amorphous Al₂O₃ with 7.2 OH/nm², reaction O-[C3H9Si]* + Mo(NMe2)4 → O-Mo(NMe2)3* + [C3H9Si]NMe2 (Mo(NMe2)4 = tetrakis(dimethylamido)molybdenum) at a full inhibitor layer of (dimethylamino)trimethylsilane (bound by SiMe3(NMe2) + H* → SiC3H9* + C2H7N; 2.7 per nm²), less one molecule per cell,, 1.11 nm² cell, gas at 10 Pa by transition-state theory on HSE06-D3(BJ)//r2SCAN+rVV10 (remark: not checked against measurements; an unconfirmed saddle; one patch of a glass that a learned potential made; the slab has a lower form; with estimated vibrations) → log10(k/s⁻¹) from the adsorbed state at 250 °C -13.2